Simulation summary

## monoclinic Li6S2Se (C2/m), sulfur-site phosphorus (P_S), 1 in 8
DFT-r2SCAN results
ΔE_sub: 3.6 eV

## cubic SnNiCoZr (F-43m)
DFT-PBEsol results
electronic DOS in a window of about ±0.4 eV centered on the Fermi energy: 0.911 states/eV per atom